Computed values

A freestanding sheet of W3Se5S was studied in GFN1-xTB (tight binding) (remark: doubtful: the cell and its end members may not have kept one structure), where its enthalpy of mixing from the two-dimensional end members WS2 and WSe2 of the same structure type equals -1.892 meV per atom.